- Hg2RhAl3 (space group #166), 10 GPa: HSE elastic constant C33 316.1 GPa, elastic constant C44 53.86 GPa, Poisson's ratio (Hill average) 0.360, longitudinal speed of sound in a polycrystal 4.515 km/s, transverse speed of sound in a polycrystal 2.111 km/s, elastic Debye temperature 280.2 K
- NbPt2Al3 (space group #123): PET-OMat-S (machine-learned potential) (remark: without LO-TO splitting) highest zone-center phonon frequency 325 cm⁻¹
- Li2ZnTi3O8 (space group #198), (001)-plane biaxial strain: +1.6%: r²SCAN lowest optical phonon at the zone centre (negative if imaginary) 88.78 cm⁻¹, mean electronic relative permittivity 4.575, long-wavelength refractive index (mean over directions) 2.139
- ordered Mg0.5Hg0.5SnO3 (space group #146): mBJ hole mass (harmonic mean over directions) 2.250 m_e
- TiSi (space group Cmmm), +1.5% uniaxial strain along [001], other dimensions held: SG4 density of states within about 0.2 eV of the Fermi level 0.542 states/eV per atom, mean Fermi velocity 4.319 10⁵ m/s, energy relative to the unstrained cell 2.359 meV/atom, uniaxial stress, positive in tension 3.879 GPa
- Ca2ScTaO6 (space group #123): HSE calculated band gap 3.29 eV
- FeNi2B (space group #62), (001)-plane biaxial strain: +1.5%: PBEsol+SOC net magnetic moment 0.69 μB per atom
- TiTaCu5Pt (space group #25), (001)-plane biaxial strain: -3.6%: r²SCAN volume 13.2 Å³ per atom